{"formula": "Rb2K3AuO2Te", "sg": "Pmm2", "xc": "HSE06 hybrid DFT", "remark": "doubtful: it includes the strain energy of another functional's geometry", "energy of formation [eV per atom]": -1.1}
{"formula": "Ba2BrClH2O2", "sg": "#156", "xc": "HSE06 hybrid DFT", "energy of formation [eV per atom]": -2.2}
{"formula": "AgAu3Al", "sg": "Cm", "xc": "PET-OMAD-S (machine-learned potential)", "energy of formation [eV per atom]": -0.2}
{"formula": "Bi2F8Zn", "sg": "#12", "xc": "HSE06 hybrid DFT", "energy of formation [eV per atom]": -2.5}
{"formula": "nickel disilicide (NiSi2)", "sg": "#123", "xc": "HSE06 hybrid DFT", "energy of formation [eV per atom]": -0.2, "expt.": "NiSi2 (Fm-3m): formation enthalpy = -92.9 kJ/mol (298 K)"}
{"formula": "Au2Si", "sg": "Cmc21", "xc": "GGA-PBEsol", "energy of formation [eV per atom]": 0.0}
{"formula": "MoNiP2", "sg": "#194", "xc": "HSE06 hybrid DFT", "energy of formation [eV per atom]": -0.7}
{"formula": "Mn4Zn3GaPb4", "sg": "Amm2", "xc": "PET-OMat-S (machine-learned potential)", "remark": "not the ground state", "energy of formation [eV per atom]": 0.2}
{"formula": "Ba4CaTe5", "sg": "#166", "xc": "rev-vdW-DF2", "remark": "doubtful: it includes the strain energy of another functional's geometry", "energy of formation [eV per atom]": -1.8}
{"formula": "Bi2CsLi5", "sg": "#156", "xc": "GGA-PBEsol", "energy of formation [eV per atom]": -0.5}
{"formula": "TlAuI2", "sg": "C2/m", "xc": "SCAN+rVV10", "energy of formation [eV per atom]": -0.5}
{"formula": "Cs3Au2I", "sg": "Immm", "xc": "r2SCAN+D3(BJ)", "remark": "doubtful: it includes the strain energy of another functional's geometry", "energy of formation [eV per atom]": -0.8}
{"formula": "CuGePS", "sg": "#160", "xc": "HSE06 hybrid DFT", "energy of formation [eV per atom]": -0.3}
{"formula": "Cd2HgMgSSe3", "sg": "#6", "xc": "r2SCAN meta-GGA", "energy of formation [eV per atom]": -0.8}
{"formula": "AgAl2Zr", "sg": "#123", "xc": "r2SCAN meta-GGA", "energy of formation [eV per atom]": -0.4}
{"formula": "Pb2GeSiO8", "sg": "C2/m", "xc": "HSE06 hybrid DFT", "energy of formation [eV per atom]": -1.3}